* orthorhombic La<sub>4</sub>SnBiON [Pmn2<sub>1</sub>, no. 31], (120) facet: DFT (r2SCAN) r2SCAN E<sub>ads</sub>(NH<sub>3</sub>, molecular) -0.92 eV
* monoclinic Ca<sub>2</sub>FeAlO<sub>6</sub> [P2<sub>1</sub>/c, no. 14]: DFT (r2SCAN) calculated density 4.28 g cm⁻³, E<sub>compound</sub> − E<sub>competing</sub> phases -8 meV per atom, crystal binding energy relative to isolated atoms 5.58 eV per atom
* triclinic NiAl<sub>16</sub>Hf<sub>7</sub>O<sub>40</sub> [P1, no. 1]: r2SCAN0 theoretical E<sub>g</sub> 3.4 eV
* NaLiSb2Se4 [Imma]: r2SCAN+rVV10 theoretical direct band gap 1.38 eV